amorphous InGaZnO4 with a low mass density of 5.53 g cm⁻³, Zn atom (bonded to 4 O; 2.44 Å from the defect) at an O vacancy holding one H (charge +1; as H on metal; the missing O was bonded to 1 Ga and 2 Zn; nearest metals Ga at 1.7 Å, Zn at 1.8 Å, Zn at 2.4 Å, Zn at 3.3 Å and Zn at 3.4 Å) by HSE06 on r2SCAN geometries (remark: such values missed their lab check; a learned potential made the glass) => quadrupole coupling C_Q of ⁶⁷Zn 27.8 MHz
Pt_5/(2×2)-O/Ru(0001) (θ_O = 0.25 ML, O at hcp sites), before reaction with the surface by GGA-PBEsol (remark: the same calculation in r2SCAN+rVV10 missed its lab check; a larger cell may hold a lower, longer shape; rests on an intact structure that is metastable against reacting with the surface) => energy of the heaped or upright form less the flat-lying form 0.48 eV
Si2H6 adsorbed on hydroxylated hexagonal La2O3(0001) with 10.0 OH per nm², molecularly adsorbed at 0.83 per nm² by HSE06-D3//r2SCAN+rVV10 (remark: not checked against measurements; one of several forms of this termination; the surface is metastable, as it has a lower form) => adsorption energy (negative if bound) -0.72 eV
CaRhIn in Pnma, r2SCAN structure, axes b < a < c by HSE06 + Boltzmann transport with a constant mean free path (remark: the same calculation in r2SCAN missed its lab check; a component's sign depends on the scattering that is assumed) => ordinary weak-field Hall coefficient at 295 K (negative if electron-like) (field along a) -1.41 ×10⁻¹⁰ m³/C, ordinary weak-field Hall coefficient at 295 K (negative if electron-like) (field along b) -6.23 ×10⁻¹⁰ m³/C, ordinary weak-field Hall coefficient at 295 K (negative if electron-like) (field along c) -1.24 ×10⁻¹⁰ m³/C, ordinary weak-field Hall coefficient at 295 K (negative if electron-like) (averaged over directions) -2.96 ×10⁻¹⁰ m³/C
second intermediate in the aqueous oxidation of the Ga-As bond of Ga(OH)2(H2O)-AsH2 (a cluster model of GaAs) by H2O2, 3 further explicit waters, etchant at 1 mol/L, multistep oxidation; at this point: with the bond whole and no new group other than water on the metal after the oxidant has split by ωB97M-V/SMD//B3LYP-D4 => Ga-As Wiberg bond order (bond to the leaving group) 0.64, intrinsic atomic orbital charge on the central Ga 1.19 e, intrinsic atomic orbital charge on the leaving As 0.84 e
single Ta-for-Si substitution in the terminating Si plane of IrSi(011), b < a < c setting by rev-vdW-DF2 (remark: this method missed its lab check on pure metals) => substitution energy (Ta taken from solid Ta, Si returned to solid Si) 1.40 eV
H interstitial defect in the vicinity of the nitrided SiO2/4H-SiC{0001} polar-face interface, 1.1 Å inside amorphous SiO2 from interface 1 between nitrided SiO2 and the (0001) Si face of 4H-SiC, coordinated by 1 C (q = +2) or 1 Si (q = -1) by r²SCAN (remark: one site in one model; includes a wider rearrangement of the stack; the same calculation in HSE06 missed its lab check) => effective correlation energy U (charge +1) 1.89 eV
Mo in Im-3m, free-standing 0.63 nm thick (100) film, 4 atomic layers by PBEsol on rescaled r2SCAN geometries (remark: not checked against measurements) => excess energy over the bulk crystal (0 K) 1.090 eV/atom, excess energy per nominal surface area (0 K) 3.57 J/m²
layered hexagonal (held flat) Al0.67Sc0.33N with La on 8.33% of the cation sites, clamped to the wurtzite phase's (0001) plane at -1% biaxial strain, one quasi-random Al28Sc16La4N48 cell by r2SCAN+rVV10 => mean Bader charge of Al 2.50 e, mean Bader charge of Sc 1.85 e, mean Bader charge of La 1.73 e, mean Bader charge of N -2.22 e
electron-induced dipolar dissociation of gaseous SiH2F2 into F⁻ and SiH2F⁺ by PBE0-D3(BJ)//ωB97X-D3(BJ) (remark: not checked against measurements) => thermochemical threshold energy at 0 K 11.52 eV
gas-phase dissociative electron attachment e⁻ + MoCp2(OMe) → MoCp2⁻ + OCH3 by ωB97M-V//ωB97X-D3(BJ) (remark: not checked against measurements) => thermochemical threshold energy at 0 K 2.19 eV
rutile tin dioxide in No. 136, nickel incorporated on the tin sublattice, BTE-RTA at 300 K, neutral defect density of 1e20 cm^-3 by HSE06 (partly with r2SCAN force constants) + T-matrix and Boltzmann transport (remark: the same calculation in r2SCAN missed its lab check) => phonon frequency (below which 50% of the heat is carried) 2.7 THz, phonon mean free path (below which 50% of the heat is carried) 91 nm
amorphous Al2O3 with 7.2×10¹⁴ OH/cm², reaction O-H* + Mo(NtBu)2(NMe2)2 → O-Mo(NtBu)2(NMe2)* + HNMe2 (Mo(NtBu)2(NMe2)2 = bis(tert-butylimido)bis(dimethylamido)molybdenum) at a full inhibitor layer of bis(dimethylamino)dimethylsilane (bound by SiMe2(NMe2)2 + H* → SiC4H12N* + C2H7N; 1.8 per nm²), surface cell area 1.11 nm², p = 10 Pa by transition-state theory on r2SCAN+rVV10 (remark: not checked against measurements; an unconfirmed saddle; crowded by its periodic images; one patch of a glass that a learned potential made; the slab has a lower form; with estimated vibrations) => Arrhenius activation energy of the reaction from the adsorbed state (250 °C) 1.14 eV, log10 of the prefactor of the reaction from the adsorbed state in s⁻¹ (250 °C) 9.5, log10 of the rate constant of the reaction from the adsorbed state in s⁻¹ (250 °C) -1.5
gaseous BF2(NH3), name: amminedifluoroboron by ωB97M-V without VV10//ωB97X-D3(BJ) => dipole moment 5.71 D
monoclinic HfO2 in P21/c, interstitial Co, net spin 0 μB at charge -1 and 1 μB at charge -2 by r²SCAN (remark: a lower electronic state was found; one charge is never the lowest (negative U); other motions may carry the capture; the carrier changes its orbital on the way; one vibration describes it poorly; one charge would lose its carrier to a band; the host also self-traps holes; from an extrapolated curve; such barriers missed their lab check, and real ones can be far lower) => Marcus capture barrier (hole capture at charge -2) 0.64 eV
polar orthorhombic (Pca21) Hf0.5Zr0.5O2 with Ge on 6.25% of the cation sites, clamped to the polar phase's (001) plane at -1% biaxial strain, in its own lowest orientation, one quasi-random Hf15Zr15Ge2O64 cell by LDA (remark: not checked against measurements) => energy relative to the polar Pca21 film 0.0 meV per formula unit
polar orthorhombic (Pca21) ZrO2 with N on 3.12% of the anion sites and compensating vacancies on 1.56% of the O sites, (111) film at -2% biaxial strain, Zr32O61N2 cell, single domain, axis 1 the long one and 3 along the polarization as counted from fluorite by r²SCAN (remark: not checked against measurements) => piezoelectric constant d33,f of a clamped film (along its normal) -3.58 pm/V
one W atom on free-standing monolayer InSe with one Se vacancy in the upper face by rev-vdW-DF2 on r2SCAN+rVV10 geometries (remark: the same calculation in r2SCAN+rVV10 missed its lab check; may not be converged; the highest hop lies on one face, not in the crossing) => energy relative to the free atom (at the transition state for passing through) -2.95 eV, energy relative to an adatom on the pristine sheet (at the transition state for passing through) -1.38 eV
aqueous oxidation of the Ge-Si bond of GeH2-Si on an edge of a ten-atom cage cut from silicon and capped with H, as on a (100) face, with Si elsewhere (a cluster model of SiGe) by HO2⁻, multistep oxidation in 1 M etchant with 3 extra explicit solvent waters by ωB97M-V/SMD//B3LYP-D4 (remark: this method missed its lab check; ωB97M-V's barriers for Ge and SiGe are far above those from measured etch rates) => gas-phase electronic part of the Gibbs energy barrier at 25 °C -103.9 kJ/mol, continuum solvation part of the Gibbs energy barrier at 25 °C 110.3 kJ/mol, zero-point part of the Gibbs energy barrier at 25 °C 0.4 kJ/mol, thermal enthalpy part of the Gibbs energy barrier at 25 °C 3.7 kJ/mol, entropic (-TΔS) part of the Gibbs energy barrier at 25 °C 45.8 kJ/mol
clean TiN(100), phenylphosphonic acid adsorbed, 1.16 nm² supercell by transition-state theory on r2SCAN+rVV10 (remark: not checked against measurements) => Arrhenius activation energy of molecular desorption (250 °C) 2.18 eV, log10 of the prefactor of molecular desorption in s⁻¹ (250 °C) 20.3, log10 of the rate constant of molecular desorption in s⁻¹ (150 °C) -5.7, log10 of the rate constant of molecular desorption in s⁻¹ (250 °C) -0.7, log10 of the rate constant of molecular desorption in s⁻¹ (350 °C) 2.6, log10 of the rate constant of molecular desorption in s⁻¹ (450 °C) 5.0
isolated neutral Br–Ir atom pair, lowest electronic state located, positive if the negative end points away from Ir by scalar-relativistic r2SCAN => dipole moment (0.35 Å apart) -3.21 D, dipole moment (0.4 Å apart) -1.95 D, dipole moment (0.45 Å apart) -2.01 D, dipole moment (0.5 Å apart) -3.48 D, dipole moment (0.6 Å apart) -2.54 D, dipole moment (0.7 Å apart) -2.07 D
gaseous FeI(CO), name: carbonyliodoiron by binary-encounter-Bethe (BEB) theory on Hartree-Fock orbitals with an ωB97M-V threshold (remark: not checked against measurements; Hartree-Fock's electronic state may differ from DFT's) => peak total electron-impact ionization cross section 10.6 Å², electron energy at the peak of the ionization cross section 68 eV
a-InGaO (In:Ga = 2:1), O atom (bonded to 2 In and 1 Ga; to 3 In and 1 Ga without the defect; 2.94 Å from the defect) at an O vacancy (charge +2; the missing O was bonded to 3 In and 1 Ga; nearest metals Ga at 2.1 Å, In at 2.4 Å, In at 2.6 Å, Ga at 3.2 Å and In at 3.3 Å) by r²SCAN (remark: not checked against measurements; a learned potential made the glass; without the cell's charged background, about 0.2 eV higher per unit of positive charge; with the core hole its sign may differ) => initial-state O 1s binding-energy shift (relative to its element's mean in the defect-free film) -0.30 eV, initial-state O 1s binding-energy shift (relative to the same atom without the defect) -0.21 eV
isolated TiO2(001) slab of 6 cation layers cleaved from bulk anatase (I41/amd), 2×2 in-plane cell, uptake of 1 H2O per face per 57 Å² by r2SCAN+rVV10 (remark: not checked against measurements; sensitive to the arrangement of H; the k-mesh can miss a band edge) => ionisation energy (mean of both faces) 6.99 eV, electron affinity (mean of both faces) 4.47 eV, theoretical band gap (counting any surface states) 2.5 eV
gas-phase dissociative ionization e⁻ + SnHMe2 → SnHMe⁺ (rearranged) + CH3 + 2 e⁻ by CCSD(T)//ωB97X-D3(BJ) (remark: not checked against measurements) => thermochemical threshold energy at 0 K 8.90 eV
Sn substituting for Co at the Σ11 (113)[1-10] symmetric tilt grain boundary in fluorite CoSi2, 2.13 solute atoms per nm² by PBEsol + Landauer transport (remark: the same calculation in r2SCAN missed its lab check on pure metals' clean boundaries; may not be converged) => specific resistance added to the clean boundary's 0.47 fΩ m², specific resistance 2.35 fΩ m², mean electron reflection probability 65.5 %, Landauer conductance per area 0.2792 ×10¹⁵ S/m²
4H-silicon carbide in No. 186, phosphorus incorporated on the carbon sublattice neighboring hydrogen at an interstitial site, 4H phase, q = 0, C lattice site with 4 C–Si distances of 1.89 Å by r²SCAN (remark: such values missed their lab check) => initial-state C 1s binding-energy shift from the perfect crystal (mean over 2 atoms 1.9 Å from the defect's centre, the lower in value of 2 sorts there) -0.33 eV, initial-state C 1s binding-energy shift from the perfect crystal (one atom 1.9 Å from the defect's centre, the higher in value of 2 sorts there) -0.10 eV, initial-state C 1s binding-energy shift from the perfect crystal (one atom 3.6 Å from the defect's centre, the lower in value of 2 sorts there) -0.29 eV, initial-state C 1s binding-energy shift from the perfect crystal (mean over 2 atoms 3.6 Å from the defect's centre, the higher in value of 2 sorts there) -0.08 eV, initial-state C 1s binding-energy shift from the perfect crystal (mean over 2 atoms 4.7 Å from the defect's centre) -0.23 eV, initial-state C 1s binding-energy shift from the perfect crystal (one atom 4.9 Å from the defect's centre) 0.15 eV
Ge–F bond-breaking reaction of Ge(OH)3-F with HCl in water, 1 M pre-complexed etchant, +3 explicit H2O, associative route by r2SCAN-D4/SMD//B3LYP-D4 (remark: this method missed its lab check) => Gibbs energy of the reactant complex relative to the separated reactants (25 °C) 10.7 kJ/mol, Gibbs energy of the first transition state relative to the separated reactants (Ge-Cl forms, 25 °C) 16.0 kJ/mol, Gibbs energy of the intermediate relative to the separated reactants (adduct, 25 °C) 0.7 kJ/mol, Gibbs energy of the second transition state relative to the separated reactants (Ge-F breaks and H transfer, 25 °C) 26.5 kJ/mol, Gibbs energy of the product complex relative to the separated reactants (25 °C) 11.4 kJ/mol
an SnS-type monolayer of SnTe, at +2% biaxial strain, relaxed from a polar start by r2SCAN+rVV10 (remark: not checked against measurements) => valence band maximum relative to the vacuum above (at 0.80 of the way from Γ to X) -4.505 eV, conduction band minimum relative to the vacuum above (at 0.80 of the way from Γ to X) -3.418 eV
AlN (aluminum nitride) in No. 186, brittle cleavage on a (10-10) plane containing an interstitial hydrogen layer, wurtzite, 6.47 H atoms/nm² (1 per primitive surface cell), charge-neutral supercell, cleaved across an interlayer spacing of 1.79 Å, both faces terminated by Al and N by PBEsol on rescaled r2SCAN geometries (remark: not checked against measurements) => change in the rigid work of separation per H atom (from the pure crystal's) -0.97 eV, peak traction (in rigid separation, estimated at r2SCAN's peak opening) 36.6 GPa, relative change in the peak traction (from the pure crystal's, estimated at r2SCAN's peak opening) -13.0 %
amorphous In-Ga-Zn oxide (In:Ga:Zn = 1:3:2), O atom (bonded to 2 Ga and 1 Zn at 1.83 to 2.06 Å), defect-free, quenched sample 3 by HSE06 on r2SCAN geometries (remark: such values missed their lab check; a learned potential made the glass) => quadrupole coupling C_Q of ¹⁷O 4.29 MHz
isolated neutral Ca–Cs atom pair, lowest electronic state found, unrestricted calculation by scalar-relativistic MP2 (remark: unlike r2SCAN's) => net number of unpaired spins (1 Å apart) 1